Relaxed structures from a DFT study of Mg on In's site at the In core of the 30° Shockley partial in InP (F-43m)

They can include metastable forms and reference structures, such as a clean host or a free molecule. Learned potentials proposed many of the starting structures, and made any amorphous part.

The defect in the dipole's cell (In287MgP288, net moment 1 μB), relaxed in r2SCAN:
576
Lattice="22.3452 -20.4671 0.9988 21.172 20.4671 -0.9253 0 0 16.707" pbc="T T T"
P 13.006 9.796 -0.409
P 27.512 9.777 -0.253
In 15.434 10.642 -0.279
In 29.906 10.643 -0.337
P 15.464 13.199 -0.259
P 17.895 6.39 -0.227
P 25.141 6.374 -0.192
In 20.313 7.23 -0.19
In 27.545 7.223 -0.247
P 20.284 9.785 -0.207
In 22.696 10.631 -0.201
P 22.698 13.187 -0.162
In 17.885 14.05 -0.174
In 25.103 14.037 -0.196
In 25.214 3.819 -0.128
P 17.971 16.607 -0.08
P 25.13 16.592 -0.113
In 20.387 17.47 -0.056
In 15.86 0.445 0.035
In 22.941 0.414 0.028
P 13.523 -0.478 0.141
In 27.993 -2.986 0.24
In 13.548 -3.033 0.294
P 32.984 -3.738 0.363
In 11.175 -6.566 0.486
In 32.956 -6.318 0.472
P 11.226 -4.05 0.496
P 8.737 -7.283 0.622
In 6.346 -3.005 0.74
In 35.453 -2.943 0.815
P 6.394 -0.442 0.874
In 4.059 0.47 0.995
P 42.945 -0.435 1.095
In 40.542 0.423 1.15
P 4.409 3.005 1.247
P 35.622 -0.396 1.261
In 6.86 3.836 1.306
P 6.923 6.392 1.421
In 35.927 3.897 1.522
P 9.976 -0.636 1.633
P 35.969 6.446 1.562
In 9.361 7.211 1.616
P 11.893 2.924 1.718
P 33.525 3.122 1.695
In 31.144 7.287 1.711
P 31.13 9.832 1.734
In 11.798 10.68 1.661
In 14.302 3.831 1.843
P 14.244 6.387 1.762
P 28.762 6.386 1.833
P 16.653 9.789 1.82
In 26.31 10.628 1.843
In 28.822 3.826 1.901
P 21.524 6.377 1.905
In 16.669 7.233 1.85
In 23.935 7.224 1.898
P 23.903 9.78 1.885
In 19.072 10.637 1.88
P 19.091 13.194 1.917
P 26.305 13.183 1.877
In 21.504 14.047 1.935
P 31.268 -0.456 1.997
P 19.184 2.976 1.955
P 26.426 2.968 1.963
In 21.597 3.823 1.973
P 21.569 16.605 2.029
In 23.977 17.47 2.002
P 24.175 -0.442 2.115
In 12.245 0.414 2.144
In 19.35 0.428 2.137
In 26.575 0.414 2.083
In 21.934 -16.62 2.249
P 16.948 -0.425 2.186
P 19.526 -17.483 2.296
P 22.005 -14.061 2.336
In 24.421 -13.21 2.341
In 21.994 -6.392 2.339
P 21.926 -3.837 2.264
In 17.101 -2.978 2.299
In 24.34 -2.994 2.272
In 33.519 0.649 2.323
In 17.202 -13.189 2.399
P 24.445 -10.651 2.372
P 17.201 -10.635 2.428
In 19.61 -9.791 2.377
In 26.867 -9.806 2.416
P 19.582 -7.236 2.358
P 26.857 -7.247 2.384
In 14.751 -6.402 2.449
P 14.707 -3.846 2.409
P 29.234 -3.84 2.357
In 31.659 -2.963 2.386
In 29.281 -6.398 2.457
In 9.962 -3.101 2.478
P 31.729 -10.682 2.56
In 12.374 -9.817 2.569
P 12.356 -7.267 2.611
P 34.165 -7.214 2.595
In 7.532 -6.436 2.72
In 36.602 -6.394 2.819
P 7.56 -3.884 2.778
In 7.824 0.432 2.804
P 36.658 -3.835 2.918
In 39.105 -3.013 3.014
P 2.968 -0.436 3.1
P 39.369 -0.46 3.234
In 0.575 0.435 3.156
In 36.979 0.373 3.332
P 8.136 2.932 3.378
P 37.099 2.96 3.569
In 10.593 3.73 3.745
P 10.585 6.313 3.727
In 34.774 7.274 3.668
In 32.38 3.982 3.813
P 32.347 6.511 3.8
In 13.002 7.219 3.833
P 13.006 9.791 3.771
In 29.925 10.655 3.836
P 17.887 6.375 3.95
In 27.556 7.236 3.924
P 27.524 9.791 3.922
In 15.432 10.64 3.899
P 15.456 13.201 3.923
P 15.526 2.972 3.969
P 30.037 2.965 3.973
In 17.953 3.819 4.027
In 25.22 3.822 4.046
P 25.152 6.378 3.983
In 20.306 7.225 3.987
P 20.286 9.782 3.969
In 22.698 10.635 3.976
P 22.715 13.195 4.013
In 17.88 14.043 4.008
In 25.122 14.053 3.979
In 30.127 0.385 4.127
P 22.817 2.971 4.069
P 17.945 16.601 4.112
P 25.192 16.615 4.061
In 20.364 17.463 4.126
P 27.737 -0.454 4.207
P 20.587 -0.435 4.211
In 15.661 0.428 4.236
In 22.983 0.42 4.198
P 23.129 -17.474 4.336
In 25.55 -16.611 4.341
In 20.718 -2.987 4.346
In 18.319 -16.628 4.394
P 25.629 -14.054 4.434
In 20.798 -13.208 4.43
P 23.207 -7.242 4.435
In 18.377 -6.392 4.45
P 18.316 -3.838 4.38
P 25.563 -3.847 4.378
In 27.985 -3 4.42
P 13.221 -0.434 4.369
P 18.389 -14.064 4.474
In 28.054 -13.207 4.501
P 20.812 -10.648 4.463
P 28.092 -10.645 4.516
In 16.002 -9.797 4.527
In 23.228 -9.8 4.457
P 15.974 -7.245 4.52
In 25.628 -6.403 4.461
P 32.988 -3.729 4.543
In 13.475 -2.984 4.476
P 13.601 -10.651 4.624
In 30.521 -9.794 4.628
P 30.534 -7.221 4.566
In 11.112 -6.358 4.672
In 32.957 -6.314 4.657
P 11.057 -3.766 4.689
P 8.732 -7.258 4.799
In 6.434 -2.997 4.908
In 35.458 -2.976 5.015
P 6.735 -0.437 4.997
In 4.288 0.429 5.136
In 33.596 0.646 5.136
P 42.881 -0.443 5.291
In 40.491 0.426 5.368
P 4.445 2.983 5.412
P 35.842 -0.472 5.473
In 6.883 3.819 5.463
P 6.933 6.381 5.584
In 35.958 3.898 5.674
P 35.979 6.446 5.741
In 9.365 7.21 5.785
In 11.797 10.679 5.839
P 11.841 2.889 5.925
P 33.572 3.098 5.87
P 14.229 6.362 5.944
In 31.142 7.291 5.908
P 31.129 9.835 5.917
In 14.273 3.799 6.032
In 28.82 3.829 6.04
P 28.759 6.388 6.008
In 16.657 7.218 6.025
P 16.65 9.776 5.993
In 26.307 10.623 6.017
P 19.189 2.977 6.128
P 26.424 2.968 6.14
In 21.6 3.823 6.146
P 21.525 6.377 6.08
In 23.935 7.223 6.069
P 23.901 9.778 6.06
In 19.07 10.629 6.055
P 19.095 13.186 6.09
P 26.298 13.177 6.059
In 21.507 14.045 6.106
P 31.479 -0.386 6.205
P 21.575 16.604 6.193
In 23.983 17.478 6.158
P 16.968 -0.434 6.282
P 24.164 -0.443 6.311
In 19.363 0.427 6.27
In 26.559 0.415 6.289
In 21.923 -16.616 6.429
P 21.923 -3.837 6.448
P 19.513 -17.481 6.474
P 22.001 -14.057 6.513
In 24.415 -13.199 6.52
P 24.446 -10.641 6.548
P 19.581 -7.235 6.543
In 21.993 -6.393 6.52
P 14.708 -3.855 6.535
P 29.26 -3.817 6.529
In 17.1 -2.986 6.455
In 24.336 -2.995 6.45
In 17.21 -13.187 6.575
P 17.203 -10.633 6.612
In 19.612 -9.791 6.557
In 26.87 -9.797 6.596
P 26.866 -7.236 6.561
In 14.757 -6.41 6.606
In 29.293 -6.381 6.636
In 31.687 -2.919 6.578
In 12.102 0.406 6.565
P 31.729 -10.683 6.735
In 12.374 -9.822 6.704
P 12.358 -7.274 6.7
P 34.161 -7.215 6.776
In 7.525 -6.45 6.907
In 9.926 -3.1 6.918
In 36.6 -6.404 7.014
P 7.528 -3.903 6.999
P 36.645 -3.846 7.117
In 39.086 -3.002 7.21
P 3.003 -0.426 7.191
In 7.679 0.449 7.231
In 0.605 0.435 7.28
P 39.314 -0.445 7.462
In 36.928 0.456 7.589
P 8.09 2.967 7.58
P 9.931 -0.626 7.742
P 37.104 3.01 7.758
In 34.765 7.287 7.838
In 10.56 3.748 7.941
P 10.575 6.325 7.906
P 13.005 9.791 7.947
In 32.371 3.897 7.958
P 32.36 6.451 7.972
In 12.996 7.221 8.01
In 29.906 10.643 8.014
P 15.555 2.978 8.142
P 30.008 2.998 8.146
P 17.893 6.39 8.127
In 27.544 7.222 8.1
P 20.283 9.785 8.148
P 27.511 9.777 8.099
In 15.436 10.63 8.075
P 15.468 13.185 8.099
P 22.81 2.968 8.246
In 17.967 3.84 8.198
In 25.214 3.82 8.22
P 25.14 6.374 8.161
In 20.311 7.231 8.163
In 22.695 10.631 8.152
P 22.698 13.186 8.192
In 17.887 14.044 8.18
In 25.102 14.037 8.157
P 25.131 16.592 8.241
In 30.211 0.453 8.251
P 17.967 16.601 8.279
In 20.385 17.467 8.299
P 20.537 -0.431 8.394
P 27.814 -0.436 8.367
In 15.859 0.445 8.388
In 22.942 0.414 8.38
P 23.139 -17.475 8.501
In 25.561 -16.614 8.5
In 20.701 -2.983 8.524
P 13.522 -0.478 8.494
In 18.338 -16.618 8.583
P 25.632 -14.057 8.6
In 20.803 -13.204 8.611
P 20.819 -10.645 8.64
In 23.233 -9.797 8.636
P 23.214 -7.239 8.611
In 18.363 -6.387 8.628
In 25.634 -6.395 8.636
P 18.294 -3.831 8.559
P 25.571 -3.838 8.55
In 13.548 -3.033 8.647
In 27.992 -2.988 8.584
P 18.395 -14.057 8.654
In 28.061 -13.22 8.668
P 28.092 -10.655 8.691
In 15.986 -9.792 8.705
P 15.954 -7.235 8.7
P 30.529 -7.227 8.744
P 32.971 -3.739 8.731
P 13.574 -10.625 8.801
In 30.519 -9.8 8.805
In 11.175 -6.565 8.839
In 32.953 -6.322 8.842
P 11.226 -4.05 8.849
P 8.736 -7.282 8.975
In 6.346 -3.005 9.094
In 35.435 -2.989 9.226
P 6.393 -0.442 9.228
In 4.058 0.469 9.349
P 42.958 -0.44 9.456
In 40.56 0.419 9.531
P 35.67 -0.428 9.641
P 4.408 3.004 9.6
In 6.859 3.835 9.659
P 6.922 6.391 9.775
In 35.96 3.904 9.871
P 35.973 6.45 9.912
P 9.976 -0.636 9.986
In 9.36 7.209 9.97
In 11.796 10.681 10.017
P 11.892 2.924 10.071
P 33.545 3.141 10.075
P 14.244 6.386 10.117
In 31.142 7.291 10.058
P 31.13 9.835 10.086
In 14.302 3.831 10.197
In 28.811 3.836 10.241
P 28.759 6.393 10.184
In 16.668 7.234 10.206
In 23.933 7.226 10.249
P 16.651 9.79 10.179
P 23.902 9.781 10.238
In 19.07 10.638 10.235
In 26.308 10.629 10.194
P 26.304 13.184 10.23
P 19.182 2.977 10.307
P 26.421 2.969 10.314
In 21.594 3.824 10.324
P 21.522 6.378 10.258
P 19.088 13.194 10.274
In 21.501 14.046 10.29
P 31.309 -0.465 10.408
In 26.577 0.415 10.433
P 21.566 16.603 10.384
In 23.974 17.469 10.356
P 16.946 -0.425 10.538
P 24.177 -0.442 10.466
In 12.244 0.414 10.497
In 19.347 0.429 10.488
In 33.556 0.657 10.527
In 21.94 -16.62 10.605
P 21.927 -3.836 10.616
In 24.341 -2.994 10.624
P 19.533 -17.485 10.653
P 22.006 -14.061 10.69
In 24.422 -13.21 10.695
P 24.444 -10.651 10.725
In 19.612 -9.79 10.729
P 19.583 -7.235 10.711
P 26.854 -7.247 10.737
In 21.995 -6.391 10.692
P 29.218 -3.838 10.701
In 17.101 -2.978 10.652
In 17.208 -13.187 10.752
P 17.202 -10.634 10.781
In 26.866 -9.807 10.77
In 14.751 -6.402 10.802
In 29.278 -6.399 10.814
P 14.708 -3.845 10.762
In 9.962 -3.1 10.832
In 31.652 -3.006 10.786
P 31.728 -10.685 10.914
In 12.374 -9.815 10.92
P 12.356 -7.266 10.963
P 34.167 -7.218 10.953
In 7.531 -6.435 11.072
P 7.56 -3.883 11.131
In 36.606 -6.376 11.169
In 7.824 0.432 11.158
P 36.632 -3.845 11.304
In 39.061 -3.036 11.366
P 2.973 -0.438 11.457
In 0.582 0.433 11.517
P 39.361 -0.474 11.595
In 36.988 0.396 11.731
P 8.136 2.932 11.731
P 37.116 2.978 11.924
In 34.776 7.276 12.018
In 10.593 3.73 12.098
P 10.585 6.312 12.081
P 13.006 9.792 12.125
In 32.345 3.998 12.163
P 32.344 6.52 12.151
In 13.001 7.222 12.187
In 29.923 10.66 12.187
P 15.526 2.973 12.323
P 30.013 2.983 12.326
P 17.887 6.376 12.305
P 25.148 6.381 12.335
In 20.305 7.227 12.342
In 27.55 7.241 12.275
P 20.284 9.783 12.324
P 27.522 9.795 12.274
In 22.697 10.636 12.33
In 15.429 10.653 12.256
P 15.449 13.209 12.281
In 25.121 14.052 12.333
P 22.812 2.971 12.419
In 17.953 3.821 12.381
In 25.212 3.825 12.395
P 22.713 13.195 12.367
In 17.871 14.05 12.363
P 25.191 16.614 12.415
In 22.976 0.42 12.545
In 30.108 0.416 12.489
P 17.935 16.606 12.464
In 20.352 17.46 12.478
P 27.734 -0.455 12.558
P 20.582 -0.436 12.562
In 15.66 0.429 12.59
P 23.131 -17.475 12.692
In 25.551 -16.613 12.696
P 18.317 -3.838 12.733
P 25.561 -3.845 12.732
In 20.719 -2.988 12.7
P 13.221 -0.433 12.723
In 18.339 -16.619 12.753
P 18.393 -14.057 12.829
P 25.627 -14.056 12.788
In 20.802 -13.204 12.785
P 20.813 -10.645 12.817
In 23.229 -9.799 12.811
P 23.207 -7.241 12.789
In 18.377 -6.392 12.803
In 25.627 -6.402 12.815
In 13.475 -2.984 12.829
In 27.984 -3.004 12.774
In 28.052 -13.21 12.855
P 28.087 -10.65 12.87
In 16.002 -9.796 12.88
P 15.974 -7.245 12.873
P 30.526 -7.233 12.919
P 32.987 -3.74 12.873
P 13.6 -10.65 12.976
In 30.516 -9.8 12.982
In 11.113 -6.357 13.026
In 32.94 -6.3 13.003
P 11.057 -3.765 13.043
P 8.732 -7.255 13.151
In 6.433 -2.998 13.262
Mg 35.416 -2.985 13.357
P 6.738 -0.438 13.352
In 4.291 0.428 13.491
P 42.878 -0.446 13.646
In 40.486 0.419 13.726
In 33.584 0.664 13.691
P 35.794 -0.491 13.805
P 4.447 2.983 13.767
In 6.884 3.82 13.817
P 6.935 6.381 13.937
In 35.969 3.907 14.025
P 35.975 6.453 14.095
In 9.366 7.213 14.139
P 33.559 3.138 14.211
In 11.799 10.693 14.189
P 11.841 2.889 14.279
P 14.23 6.363 14.298
In 31.135 7.301 14.26
P 16.648 9.781 14.349
P 31.127 9.843 14.268
In 14.274 3.8 14.386
In 28.799 3.843 14.401
P 21.525 6.377 14.434
P 28.753 6.398 14.36
In 16.657 7.223 14.38
In 23.935 7.223 14.424
P 23.901 9.778 14.414
In 19.068 10.633 14.409
In 26.307 10.623 14.372
P 19.091 13.19 14.443
P 26.298 13.177 14.413
P 31.437 -0.407 14.549
P 19.19 2.976 14.482
P 26.411 2.969 14.49
In 21.601 3.823 14.5
In 21.504 14.046 14.461
P 21.573 16.605 14.545
In 23.98 17.477 14.511
P 16.968 -0.435 14.635
In 19.363 0.427 14.623
In 26.537 0.415 14.633
P 24.148 -0.446 14.658
P 19.516 -17.485 14.832
In 21.924 -16.616 14.785
P 21.923 -3.838 14.803
In 17.101 -2.986 14.809
In 24.336 -2.997 14.807
P 22.001 -14.057 14.868
In 17.209 -13.184 14.93
In 24.415 -13.199 14.874
P 24.445 -10.642 14.902
In 19.612 -9.79 14.911
In 26.868 -9.798 14.95
P 19.58 -7.235 14.897
P 26.863 -7.237 14.915
In 21.993 -6.394 14.875
P 14.709 -3.855 14.888
P 29.249 -3.818 14.889
In 31.69 -2.961 14.895
In 12.103 0.406 14.919
P 17.202 -10.631 14.966
In 14.757 -6.409 14.959
In 29.29 -6.384 14.986
P 31.733 -10.681 15.087
In 12.374 -9.821 15.058
P 12.359 -7.273 15.053
P 34.168 -7.205 15.118
In 7.525 -6.45 15.261
In 9.926 -3.099 15.272
In 36.6 -6.343 15.366
P 7.528 -3.903 15.353
P 36.638 -3.801 15.435
P 3.003 -0.427 15.544
In 39.057 -3.007 15.566
In 0.605 0.434 15.631
In 7.681 0.449 15.585
P 39.271 -0.439 15.8
In 36.878 0.483 15.912
P 8.091 2.968 15.934
P 9.932 -0.626 16.097
P 37.096 3.029 16.117
In 34.762 7.287 16.198
In 10.561 3.75 16.295
In 32.351 3.911 16.328
P 10.576 6.327 16.26
P 32.352 6.462 16.319
In 12.997 7.226 16.363
P 15.556 2.978 16.496
P 29.992 3 16.49
In 30.167 0.453 16.595
P 22.81 2.967 16.601
In 17.969 3.839 16.552
P 20.535 -0.432 16.748
P 27.779 -0.439 16.706
P 23.14 -17.475 16.857
In 18.333 -16.613 16.934
In 25.561 -16.613 16.854
P 18.293 -3.831 16.913
P 25.572 -3.839 16.908
In 20.701 -2.984 16.878
P 18.394 -14.053 17.007
P 25.633 -14.056 16.953
In 20.802 -13.202 16.964
In 28.062 -13.22 17.021
P 28.093 -10.655 17.044
P 20.818 -10.644 16.994
In 23.232 -9.797 16.99
P 23.214 -7.24 16.966
In 18.362 -6.388 16.982
In 25.633 -6.396 16.991
In 15.985 -9.791 17.059
P 15.954 -7.235 17.054
P 30.532 -7.226 17.096
P 13.573 -10.624 17.155
In 30.52 -9.799 17.155
